DFT results

| crystal | symmetry | experimental value | functional | result |
|---|---|---|---|---|
| LuScRu2 | Fm-3m | - | r2SCAN | density 10.17 g/cm^3; E$_{compound}$ − E$_{competing}$ phases 7 meV per atom; cohesive energy 5.73 eV/atom; DOS at E$_{F}$ 0.75 per eV per atom |
| WMn3B4 | Pm | - | r2SCAN | density 8.98 g/cm^3; E$_{compound}$ − E$_{competing}$ phases 16 meV per atom; cohesive energy 5.74 eV/atom; DOS at E$_{F}$ 0.23 per eV per atom |
| orthorhombic Sc$_{2}$TeSe$_{2}$ | Immm, no. 71 | - | r²SCAN+rVV10 | density 4.70 g/cm^3; E$_{compound}$ − E$_{competing}$ phases 33 meV per atom; cohesive energy 5.03 eV/atom |
| orthorhombic NaHf$_{2}$N$_{3}$ | Cmcm, no. 63 | - | r2SCAN | density 8.07 g/cm^3; E$_{compound}$ − E$_{competing}$ phases 100 meV per atom; cohesive energy 6.26 eV/atom |
| beta-Li$_{3}$PO$_{4}$ | - | density = 2.46 g/cm³ (lithiophosphate, measured specific gravity) | r2SCAN | density 2.50 g/cm^3; E$_{compound}$ − E$_{competing}$ phases -152 meV per atom; cohesive energy 5.01 eV/atom |
| monoclinic AgSbTe | C2/m, no. 12 | - | r²SCAN+rVV10 | density 7.10 g/cm^3; E$_{compound}$ − E$_{competing}$ phases 50 meV per atom; cohesive energy 2.85 eV/atom; DOS at E$_{F}$ 0.21 per eV per atom |
| tetragonal NbW$_{7}$ | P4/mmm, no. 123 | - | r2SCAN | density 17.77 g/cm^3; E$_{compound}$ − E$_{competing}$ phases 2 meV per atom; cohesive energy 7.81 eV/atom; DOS at E$_{F}$ 0.32 per eV per atom |
| ZnScGaO4 | P21/m | - | r2SCAN | density 5.08 g/cm^3; E$_{compound}$ − E$_{competing}$ phases 31 meV per atom; cohesive energy 5.40 eV/atom |
| tetragonal CuAl$_{5}$ | P4/mmm, no. 123 | - | LDA | density 3.72 g/cm^3; E$_{compound}$ − E$_{competing}$ phases 46 meV per atom; DOS at E$_{F}$ 0.37 per eV per atom |
| wurtz-kesterite Cu$_{2}$ZnSiS$_{4}$ | - | Cu2ZnSiS4 (orthorhombic wurtz-stannite, Pmn21): density = 3.97 g/cm³ (calculated from X-ray cell) | r2SCAN | density 4.04 g/cm^3; E$_{compound}$ − E$_{competing}$ phases -17 meV per atom; cohesive energy 3.89 eV/atom |
| monoclinic Ba$_{19}$Ga$_{9}$N$_{9}$ | C2/m, no. 12 | - | r²SCAN+rVV10 | density 5.34 g/cm^3; E$_{compound}$ − E$_{competing}$ phases 39 meV per atom; cohesive energy 3.67 eV/atom; DOS at E$_{F}$ 0.25 per eV per atom |
| ZnBeO2 | Pna21 | - | r²SCAN+rVV10 | density 4.93 g/cm^3; E$_{compound}$ − E$_{competing}$ phases 22 meV per atom; cohesive energy 5.12 eV/atom |
| Co3Al2B2 | Cmmm | - | PBEsol | density 6.27 g/cm^3; E$_{compound}$ − E$_{competing}$ phases 39 meV per atom; DOS at E$_{F}$ 0.62 per eV per atom |
| monoclinic Sc$_{3}$Se$_{2}$S$_{2}$ | C2/m, no. 12 | - | r2SCAN | density 3.98 g/cm^3; E$_{compound}$ − E$_{competing}$ phases 3 meV per atom; cohesive energy 5.39 eV/atom; DOS at E$_{F}$ 0.29 per eV per atom |
| cubic ScOs$_{2}$ | Fd-3m, no. 227 | - | r²SCAN+rVV10 | density 14.33 g/cm^3; E$_{compound}$ − E$_{competing}$ phases 74 meV per atom; cohesive energy 7.45 eV/atom; DOS at E$_{F}$ 0.98 per eV per atom |
| LaIr2Si2 | I4/mmm | - | r2SCAN | density 10.90 g/cm^3; E$_{compound}$ − E$_{competing}$ phases -87 meV per atom; cohesive energy 6.63 eV/atom; DOS at E$_{F}$ 0.31 per eV per atom |
| EuGe2-type BaSi$_{2}$ | - | density = 4.26 g/cm³ (high-pressure form, EuGe2 type) | r2SCAN | density 4.20 g/cm^3; E$_{compound}$ − E$_{competing}$ phases 31 meV per atom; cohesive energy 4.22 eV/atom; DOS at E$_{F}$ 0.28 per eV per atom |
| HgBeTe2 | I-42d | - | r2SCAN | density 6.85 g/cm^3; E$_{compound}$ − E$_{competing}$ phases 19 meV per atom; cohesive energy 2.51 eV/atom |
| tetragonal MgCdSe$_{2}$ | P-4m2, no. 115 | - | r2SCAN | density 4.44 g/cm^3; E$_{compound}$ − E$_{competing}$ phases 5 meV per atom; cohesive energy 3.07 eV/atom |
| monoclinic Ca$_{8}$WMo$_{15}$O$_{32}$ | C2, no. 5 | - | r²SCAN+U | density 5.34 g/cm^3; E$_{compound}$ − E$_{competing}$ phases 54 meV per atom |
| rhombohedral Rb$_{2}$AuCd | R3m, no. 160 | - | r²SCAN+rVV10 | density 4.34 g/cm^3; E$_{compound}$ − E$_{competing}$ phases 14 meV per atom; cohesive energy 1.86 eV/atom; DOS at E$_{F}$ 0.54 per eV per atom |
| rhombohedral InGaAsP | R3m, no. 160 | - | r2SCAN | density 4.97 g/cm^3; E$_{compound}$ − E$_{competing}$ phases 44 meV per atom; cohesive energy 3.29 eV/atom |
| hexagonal SmMgAu | P-62m, no. 189 | - | r2SCAN | density 8.77 g/cm^3; E$_{compound}$ − E$_{competing}$ phases -39 meV per atom; DOS at E$_{F}$ 0.73 per eV per atom |
| tetragonal MnSn$_{4}$Se$_{5}$ | I4, no. 79 | - | r2SCAN | density 5.76 g/cm^3; E$_{compound}$ − E$_{competing}$ phases 65 meV per atom; cohesive energy 3.38 eV/atom |